Computed values

tetragonal Cs2KMnCl6 [I4/mmm, no. 139] was studied in r2SCAN+U+rVV10, where its E_form equals -1.93 eV/atom.